First-principles data

With DD-RSH-CAM, we obtain for monoclinic VLiO3 [Cc] a computed excess of the least direct gap over the band gap by DD-RSH-CAM of 0.01 eV.
With DD-RSH-CAM with spin-orbit coupling, we obtain for monoclinic TaSiN3 [C2/m] a computed excess of the least direct gap over the band gap by DD-RSH-CAM of 0.48 eV.
With DD-RSH-CAM with spin-orbit coupling, we obtain for orthorhombic InS a computed excess of the least direct gap over the band gap by DD-RSH-CAM of 0.57 eV.
With DD-RSH-CAM, we obtain for wurtzite BeO a computed excess of the least direct gap over the band gap by DD-RSH-CAM of 0.00 eV.
With DD-RSH-CAM with spin-orbit coupling, we obtain for GaAl3N4 [P3m1] a computed excess of the least direct gap over the band gap by DD-RSH-CAM of 0.00 eV.
Calculations on rhombohedral BaMgTe2O6 [R-3] with DD-RSH-CAM with spin-orbit coupling yield a computed excess of the least direct gap over the band gap by DD-RSH-CAM of 0.00 eV.
With DD-RSH-CAM with spin-orbit coupling, we obtain for Ga19P7Se13 [Cm] a computed excess of the least direct gap over the band gap by DD-RSH-CAM of 0.13 eV.
With DD-RSH-CAM, we obtain for tetragonal SiC [P4_2/mnm] a computed excess of the least direct gap over the band gap by DD-RSH-CAM of 0.82 eV.